First-principles data

Task: estimate the DFT-LDA result for the (11-20) face of Sb2SnZn (space group R3m, #160) (4.4 Å slab).
Answer: γ_surf 0.54 J/m^2

Task: estimate the PET-OMAD-S+D3(BJ) (machine-learned potential) result for the (110) surface of MgTe (space group F-43m) (4.6 Å film).
Answer: γ_surf 0.49 J/m^2

Q: What does DFT (PBEsol) give for the (10-10) face of BaS3Ta (space group P6_3/mmc, #194) (5.9 Å slab)?
A: The γ_surf is 0.31 J/m^2.

Task: estimate the PET-OMat-S (machine-learned potential) result for the (110) surface of CoAgAl2 (space group P4/mmm) (4.0 Å film).
Answer: γ_surf 1.40 J/m^2

Q: What does RPBE give for the (0001) face of Mn3Sn (space group P6_3/mmc, #194) (8.5 Å slab) (remark: doubtful: it includes the strain energy of another functional's geometry)?
A: The γ_surf is 1.30 J/m^2.

Q: What does PET-OMAD-S (machine-learned potential) give for the (11-20) surface of In4AlAs5 (space group R3m) (4.3 Å film)?
A: The γ_surf is 0.49 J/m^2.

Task: estimate the DFT (PBE) result for the (001) face of Cu2Ni3Sn2 (space group C2/m, #12) (4.8 Å slab).
Answer: γ_surf 1.11 J/m^2

Task: estimate the DFT (PBEsol) result for the (001) surface of KSbSe2 (space group P2/c) (6.3 Å film) (remark: doubtful: it includes the strain energy of another functional's geometry).
Answer: γ_surf 0.17 J/m^2